First-principles data

harmonic transition-state theory on r²SCAN+rVV10//rev-vdW-DF2 run on the reaction cyclo[C(C(CH2)(CH3))CHCHC(CH3)CHCH]* + O* → cyclo[C(C(CH)(CH3))CHCHC(CH3)CHCH]* + OH* on Ru(0001) (remark: the same calculation in rev-vdW-DF2 missed its lab check on barriers) finished: log10 of the forward rate coefficient in s⁻¹ per surface site at 200 °C, for unit coverages of the reactants = -4.0, log10 of the forward rate coefficient in s⁻¹ per surface site at 300 °C, for unit coverages of the reactants = -0.9, log10 of the forward rate coefficient in s⁻¹ per surface site at 400 °C, for unit coverages of the reactants = 1.2, log10 of the reverse rate coefficient in s⁻¹ per surface site at 300 °C, for unit coverages of the reacting species = 3.3
harmonic transition-state theory on RPBE//rev-vdW-DF2 run on surface reaction CH2NC_ads → CHNC_ads + H_ads on CoSi(100), Co/Si termination finished: log10 k_f(200 °C) in s⁻¹ = 7.7, log10 k_f(300 °C) in s⁻¹ = 8.5, log10 k_f(400 °C) in s⁻¹ = 9.2, log10 of the reverse rate coefficient in s⁻¹ per surface site at 300 °C, for unit coverages of the reacting species = 11.6
harmonic transition-state theory on RPBE//rev-vdW-DF2 run on the reaction H2O* + O* → 2 OH* on Pt(111) finished: log10 of the forward rate coefficient in s⁻¹ per surface site at 200 °C, for unit coverages of the reactants = 4.1, log10 of the forward rate coefficient in s⁻¹ per surface site at 300 °C, for unit coverages of the reactants = 5.5, log10 of the forward rate coefficient in s⁻¹ per surface site at 400 °C, for unit coverages of the reactants = 6.4
harmonic transition-state theory on optB88-vdW//rev-vdW-DF2 run on BH2Cl* dissociation to BH2* + Cl* at the (111) surface of copper (remark: the same calculation in rev-vdW-DF2 missed its lab check on barriers) finished: log10 k_f(200 °C) in s⁻¹ = 9.9, log10 k_f(300 °C) in s⁻¹ = 10.4, log10 k_f(400 °C) in s⁻¹ = 10.8, log10 of the reverse rate coefficient in s⁻¹ per surface site at 300 °C, for unit coverages of the reacting species = 10.6, log₁₀ of the surface reaction probability per collision from the gas phase at 300 °C = 0.0
harmonic transition-state theory on RPBE//rev-vdW-DF2 run on surface reaction SiF3N(CH3)2(ad) → N(CH3)2(ad) + SiF3(ad) on Si-terminated TiSi2(021) (C49 phase, axis order a < c < b) (remark: DFT didn't follow the whole path; the reactant is unbound in this method, so this means little) finished: log10 k_f(200 °C) in s⁻¹ = -3.1, log10 k_f(300 °C) in s⁻¹ = -0.7, log10 k_f(400 °C) in s⁻¹ = 0.9
harmonic transition-state theory on r²SCAN+rVV10//rev-vdW-DF2 run on the reaction HI* → H* + I* on Si-terminated Mo3Si(110) (remark: the same calculation in rev-vdW-DF2 missed its lab check on barriers) finished: log10 k_f(200 °C) in s⁻¹ = 11.9, log10 k_f(300 °C) in s⁻¹ = 12.1, log10 k_f(400 °C) in s⁻¹ = 12.2, log10 of the reverse rate coefficient in s⁻¹ per surface site at 300 °C, for unit coverages of the reacting species = 3.7, log₁₀ of the surface reaction probability per collision from the gas phase at 300 °C = 0.0
harmonic transition-state theory on optB88-vdW//rev-vdW-DF2 run on the reaction AlH(acac)* → AlH* + acac* on Al/Rh-terminated RhAl(110), acac: acetylacetonate (remark: the same calculation in rev-vdW-DF2 missed its lab check on barriers; the saddle has no imaginary mode on a rigid slab; DFT didn't follow the whole path) finished: log10 k_f(200 °C) in s⁻¹ = -9.2, log10 k_f(300 °C) in s⁻¹ = -5.7, log10 k_f(400 °C) in s⁻¹ = -3.2, log10 of the reverse rate coefficient in s⁻¹ per surface site at 300 °C, for unit coverages of the reacting species = 8.3
harmonic transition-state theory on rev-vdW-DF2 run on the reaction SiH3CH3* → SiH2CH3* + H* on Si-terminated ZrSi2(021) (axes c < a < b) (remark: this method missed its lab check on barriers; DFT didn't follow the whole path) finished: log10 k_f(200 °C) in s⁻¹ = 10.1, log10 k_f(300 °C) in s⁻¹ = 10.5, log10 k_f(400 °C) in s⁻¹ = 10.8, log10 of the reverse rate coefficient in s⁻¹ per surface site at 300 °C, for unit coverages of the reacting species = -0.3, log₁₀ of the surface reaction probability per collision from the gas phase at 300 °C = -1.3
harmonic transition-state theory on RPBE//rev-vdW-DF2 run on the reaction CF3CCHC(CF2)O* → CF2CCHC(CF2)O* + F* on Al-terminated θ-CuAl2(001) (remark: the barrier may be far too high, as the path may not begin at the reactant's lowest pose) finished: log10 k_f(200 °C) in s⁻¹ = 6.9, log10 k_f(300 °C) in s⁻¹ = 7.9, log10 k_f(400 °C) in s⁻¹ = 8.6, log10 of the reverse rate coefficient in s⁻¹ per surface site at 300 °C, for unit coverages of the reacting species = -4.9
harmonic transition-state theory on r²SCAN+rVV10//rev-vdW-DF2 run on CH3C(C)OH* dissociation to CH2C(C)OH* + H* at the (211) surface of iridium (remark: the same calculation in rev-vdW-DF2 missed its lab check on barriers) finished: log10 k_f(200 °C) in s⁻¹ = 7.7, log10 k_f(300 °C) in s⁻¹ = 8.4, log10 k_f(400 °C) in s⁻¹ = 9.0, log10 of the reverse rate coefficient in s⁻¹ per surface site at 300 °C, for unit coverages of the reacting species = 2.2
harmonic transition-state theory on rev-vdW-DF2 run on reaction Ti(N(CH3)2)(Cp)* → Ti(N(CH3)2)* + (Cp)* on Si-terminated TiSi(210) (axes b < c < a) (remark: this method missed its lab check on barriers) finished: log10 k_f(200 °C) in s⁻¹ = -9.1, log10 k_f(300 °C) in s⁻¹ = -5.1, log10 k_f(400 °C) in s⁻¹ = -2.4, log10 of the reverse rate coefficient in s⁻¹ per surface site at 300 °C, for unit coverages of the reacting species = 6.2
harmonic transition-state theory on optB88-vdW//rev-vdW-DF2 run on reaction Ta(Cp)* → Ta* + (Cp)* on N-terminated ε-TaN(10-11) (remark: the same calculation in rev-vdW-DF2 missed its lab check on barriers; the saddle has no imaginary mode on a rigid slab) finished: log10 k_f(200 °C) in s⁻¹ = -19.4, log10 k_f(300 °C) in s⁻¹ = -13.9, log10 k_f(400 °C) in s⁻¹ = -10.1, log10 of the reverse rate coefficient in s⁻¹ per surface site at 300 °C, for unit coverages of the reacting species = -1.9